First-principles data

formula, symmetry, system, functional, result
LaIrCuZn, R3m, on the lattice of SrIrCuZn, r2SCAN meta-GGA, DOS near E_F (about ±0.2 eV) 0.457 states/eV per atom; average band velocity magnitude at E_F 4.492 10⁵ m/s
BaSr3Pd, Pm-3m, -, HSE06 hybrid DFT, DOS near E_F (about ±0.2 eV) 0.686 states/eV per atom
TiMoPd, P4/nmm, -, r2SCAN meta-GGA, DOS near E_F (about ±0.2 eV) 0.631 states/eV per atom
Hf3TaCN3, Pm-3m, -, GGA-PBEsol, DOS near E_F (about ±0.2 eV) 0.297 states/eV per atom
HfZrSe2Te2, C2/m, -, optB86b-vdW, DOS near E_F (about ±0.2 eV) 0.158 states/eV per atom
FeMn3B2, Fmm2, -, rMS-RPBEl, DOS near E_F (about ±0.2 eV) 0.926 states/eV per atom
NbAgRu, P63/mmc, in the unit cell of NbCuAg, r2SCAN meta-GGA, DOS near E_F (about ±0.2 eV) 1.054 states/eV per atom
CuInBi, P63mc, -, GGA-PBEsol, DOS near E_F (about ±0.2 eV) 0.457 states/eV per atom
Ba2Li, I4/mcm, on the lattice of Ba2Zn, DFT-LDA, DOS near E_F (about ±0.2 eV) 1.426 states/eV per atom
1T-titanium diselenide, -, uniaxially strained by +1.2% along [11-20], HSE06+D3(BJ), DOS near E_F (about ±0.2 eV) 0.091 states/eV per atom
BaCaCu4Si4, Cmmm, on the lattice of BaCaAu4Si4, HSE06 hybrid DFT, DOS near E_F (about ±0.2 eV) 0.307 states/eV per atom
LaSc2NSe2, P-3m1, -, HISS, DOS near E_F (about ±0.2 eV) 0.292 states/eV per atom
RhPdZnAl, P4mm, in the unit cell of RhPdZnGa, HSE06 hybrid DFT, DOS near E_F (about ±0.2 eV) 0.211 states/eV per atom; average band velocity magnitude at E_F 8.167 10⁵ m/s
Hf2GaC, R3m, -, GGA-PBEsol, DOS near E_F (about ±0.2 eV) 0.273 states/eV per atom; average band velocity magnitude at E_F 5.869 10⁵ m/s; arithmetic mean of the Voigt and Reuss shear moduli 103.0 GPa; VRH Young's modulus 250.3 GPa; direction-averaged Drude plasma frequency 4.062 eV; intraband plasma frequency ω_p (E ∥ ab) 4.824 eV
TiAg3, P63/mmc, "+2% biaxial strain in the (0001) plane, other dimensions held", r2SCAN meta-GGA, DOS near E_F (about ±0.2 eV) 0.728 states/eV per atom; spin polarisation near the Fermi level 36.01 %; highest spin magnetic moment among all atomic sites 1.302 Bohr magnetons
SiGe4C, P3m1, at 1.5 GPa, GFN1-xTB (tight binding), DOS near E_F (about ±0.2 eV) 0.114 states/eV per atom
ordered Ta0.5Nb0.5Al2, F-43m, in the unit cell of ZrNbAl4, HSE06 hybrid DFT, DOS near E_F (about ±0.2 eV) 0.578 states/eV per atom
Ti4ZnInC2, P-6m2, -, SOGGA, DOS near E_F (about ±0.2 eV) 0.616 states/eV per atom
ScMo5, Cmmm, -, r2SCAN meta-GGA, DOS near E_F (about ±0.2 eV) 0.551 states/eV per atom; direction-averaged Drude plasma frequency 5.662 eV; direction-averaged ρλ 10.01 10⁻¹⁶ Ω m²
La2NiZnC, P4/mmm, -, r2SCAN+rVV10, DOS near E_F (about ±0.2 eV) 0.801 states/eV per atom
Sr2SnPbSi, Pm, +1.2% (010) biaxial strain, WC, DOS near E_F (about ±0.2 eV) 0.459 states/eV per atom
SrLaIr4, F-43m, -, r2SCAN-L, DOS near E_F (about ±0.2 eV) 0.981 states/eV per atom
ScTa2Ga4, I4/mmm, -, optB88-vdW, DOS near E_F (about ±0.2 eV) 0.406 states/eV per atom
YPd, Cmcm, uniaxially strained by -2.4% along [010], HSE03, DOS near E_F (about ±0.2 eV) 0.570 states/eV per atom; average band velocity magnitude at E_F 5.255 10⁵ m/s; strain energy 3.327 meV per atom; stress along the uniaxial loading direction (positive for tension) -1.986 GPa
Rb2AgAuTe2, P-6m2, on the lattice of K2AgAuTe2, optB88-vdW, DOS near E_F (about ±0.2 eV) 0.034 states/eV per atom
CaPt3B, P4mm, in the unit cell of LaPt3B, BEEF-vdW, DOS near E_F (about ±0.2 eV) 0.365 states/eV per atom
Zr3WIn2C2, P3m1, -, GGA-PBEsol, DOS near E_F (about ±0.2 eV) 0.325 states/eV per atom; arithmetic mean of the Voigt and Reuss shear moduli 93.98 GPa; VRH Young's modulus 232.4 GPa; elastic stiffness constant C11 274.3 GPa; elastic stiffness constant C12 74.12 GPa; elastic stiffness constant C13 92.52 GPa
Zr4Cu3In, P4/mmm, -, DFT-LDA, DOS near E_F (about ±0.2 eV) 0.964 states/eV per atom
T′-lanthanum cuprate, -, +3% (110) biaxial strain, r2SCAN meta-GGA, DOS near E_F (about ±0.2 eV) 0.109 states/eV per atom; strain energy 22.29 meV per atom; direction-averaged in-plane stress σ_ip (positive for tension) 7.945 GPa
Co3CuAl2, P4mm, "+3% biaxial strain in the (001) plane, other dimensions held", r2SCAN meta-GGA, DOS near E_F (about ±0.2 eV) 0.734 states/eV per atom; spin polarisation near the Fermi level -55.05 %; highest spin magnetic moment among all atomic sites 1.797 Bohr magnetons; strain energy 15.45 meV per atom; direction-averaged in-plane stress σ_ip (positive for tension) 7.339 GPa
Cu3Ni3Sn2, Fmmm, -, HSE06 hybrid DFT, DOS near E_F (about ±0.2 eV) 0.395 states/eV per atom
CaTlN, P4/nmm, -, GGA-PBEsol, DOS near E_F (about ±0.2 eV) 0.149 states/eV per atom; arithmetic mean of the Voigt and Reuss shear moduli 37.52 GPa; VRH Young's modulus 94.64 GPa; elastic stiffness constant C11 114.4 GPa; elastic stiffness constant C12 39.09 GPa; elastic stiffness constant C13 43.98 GPa